First-principles data

Crystal & Space group & Method & Remark & Calculated Eg [eV] & experiment \\
\hline
cubic Cs₂AgBiBr₆ & - & GW (G0W0 from r²SCAN) & - & 2.63 & band gap = 1.95 eV (double perovskite) \\
KMnOsO6 & P312 & r2SCAN meta-GGA & - & 0.60 & - \\
Ag₃Mg₂RuO₆ & C2/m & HSE06 hybrid DFT & - & 1.87 & - \\
LiBe₂AlTe₄ & I4̄2m & HSE06 hybrid DFT & - & 2.83 & - \\
CsEuAg2Te4 & P4mm & r²SCAN+rVV10 & - & 0.00 & - \\
C₃₄H₃₈N₄O₂ & P1̄ & r²SCAN+rVV10 & - & 1.26 & - \\
Rb₄P₂S₆ & P2₁/c & HSE06 hybrid DFT & - & 4.05 & - \\
Tl₆UO₆ & R3̄ & HSE06 hybrid DFT & - & 2.70 & - \\
RbAgSe₃ & C2/c & HSE06 hybrid DFT & - & 1.14 & - \\
AgCrHfS₄ & Imma & HSE06 hybrid DFT & - & 1.62 & - \\
Ba₃Si₂ & P4₃2₁2 & HSE06 hybrid DFT & - & 0.72 & - \\
CaYMn₂O₆ & Pmc2₁ & HSE06 hybrid DFT & - & 0.00 & - \\
ordered Ba₁.₇₅Sr₁.₂₅WN₄ & P2₁ & HSE06 hybrid DFT & - & 3.22 & - \\
Cs₂EuH₄ & I4/mmm & HSE06 hybrid DFT & - & 2.06 & - \\
Rb₂Ca₂BiAs & P4mm & r²SCAN+rVV10 & - & 1.52 & - \\
Ba2NdCu3O6 & P4/mmm & HSE06 hybrid DFT & 4f levels left out & 2.22 & - \\
KZnCrTe₃ & P2₁/m & HSE06 hybrid DFT & - & 0.82 & - \\
KNa2LiH4 & Cmcm & HSE06 hybrid DFT & - & 4.80 & - \\
Cs₂NiMoSe₄ & Fddd & r²SCAN+rVV10 & - & 0.67 & - \\
Na₄ZnO₃ & Cc & r2SCAN meta-GGA & - & 1.77 & - \\
LiTl₂MnI₆ & P1̄ & r²SCAN+U+rVV10 & - & 0.00 & - \\
ZrP2Se6 & P42/m & HSE06 hybrid DFT & - & 1.74 & - \\
Magnéli phase V₆O₁₁ & - & HSE06 hybrid DFT & - & 1.49 & - \\
RaCaMgAs₂ & Cmc2₁ & HSE06 hybrid DFT & - & 1.26 & - \\
Sr₂AgP & R3̄m & r²SCAN+rVV10 & - & 0.72 & - \\
Sc₃GaN & Cmcm & r2SCAN meta-GGA & - & 0.00 & - \\
CsKSiSe₂S & C2/m & HSE06 hybrid DFT & - & 3.44 & - \\
Zr₃PbC₂ MAX phase & - & HSE06 hybrid DFT & - & 0.00 & - \\
BaRhSn₃ & I4mm & r2SCAN meta-GGA & - & 0.00 & - \\
CaAg₃Te₃ & R3̄ & HSE06 hybrid DFT & - & 0.00 & - \\
orthorhombic CsPbCl₃ & Pnma & HSE06 hybrid DFT & - & 3.13 & - \\
SrPd₂F₆ & C2/m & r²SCAN+rVV10 & - & 0.59 & - \\